Crystal & Space group & Case & Theory & Remark & E$_{vac}$ − E$_{VBM}$ [eV] \\
\hline
InGa$_4$AsSb$_4$ & R3m, No. 160 & (11-20) face, 4.3 Å thin film & HSE06 & - & 5.3 \\
BiNbO$_4$ & Cmc2$_1$, No. 36 & (110) face, 7.6 Å thin film & HLE17 & - & 8.3 \\
AuBiTe & P2$_1$3, No. 198 & (001) face, 6.9 Å thin film & r2SCAN & - & 4.8 \\
ilmenite ZnSnO$_3$ & - & (11-20) face, 10.6 Å thin film & PBEsol & doubtful: the cell isn't fully relaxed & 7.1 \\
Ba$_3$SiI$_2$ & Fddd, No. 70 & (010) face, 10.4 Å thin film & SOGGA & - & 2.6 \\
InSb3STe5 & Cm & sheet, 3 layers & PBEsol+D3 & doubtful & 5.1 \\
Rb$_2$VSe$_5$ & C2, No. 5 & (001) face, 4.9 Å thin film & HISS & not the ground state; doubtful: this k-mesh is coarse for a metal & 5.0 \\
InNbO$_3$ & R-3, No. 148 & free-standing 2D crystal, 4 ML & r2SCAN+rVV10 & - & 4.2 \\